Computed values

rev-vdW-DF2 predicts that Al(N(CH3)2)Br2* → Al(N(CH3)2)Br* + Br* on the Al/Sc-terminated Al3Sc(111) surface has a length of the breaking Al-Br bond in the transition state of 3.16 Å, a ν_imag of the transition state (magnitude, slab frozen) of 3 cm⁻¹, a net atomic Bader charges summed over the adsorbate in the transition state of -1.16 e and a zero-point energy contribution to the forward activation barrier of -0.03 eV.

rev-vdW-DF2 predicts that the elementary step *Al(N(CH3)2)Br → *Al(N(CH3)2) + *Br on the Al termination of γ-TiAl(110) has a length of the breaking Al-Br bond in the transition state of 3.62 Å, a ν_imag of the transition state (magnitude, slab frozen) of 39 cm⁻¹, a net atomic Bader charges summed over the adsorbate in the transition state of -1.42 e and a zero-point energy contribution to the forward activation barrier of -0.02 eV.

rev-vdW-DF2 gives Al(CH3)BrCl* → Al(CH3)Cl* + Br* on the Al-terminated Al3Ti(110) surface a length of the breaking Al-Br bond in the transition state of 3.23 Å, a ν_imag of the transition state (magnitude, slab frozen) of 42 cm⁻¹, a net atomic Bader charges summed over the adsorbate in the transition state of -1.21 e and a zero-point energy contribution to the forward activation barrier of -0.01 eV.